Simulation summary

Compound & Method & Remark & Reaction energy with each species adsorbed separately [eV] \\
\hline
CCHCHCHC(C)CHC* + O* -> CCHC(C)CHCHCC* + OH* on Ru (0001) & r2SCAN+rVV10//rev-vdW-DF2 & not checked against measurements & 0.89 \\
F-transfer step from adsorbed MoOF to the Mo(321) surface, MoOF* → MoO* + F* & RPBE//rev-vdW-DF2 & this method puts whole depositions too far uphill & -0.58 \\